We ran r2SCAN meta-GGA on NPt3V5 (space group P6_3/mcm) and found that its heat of formation is -0.70 eV/atom.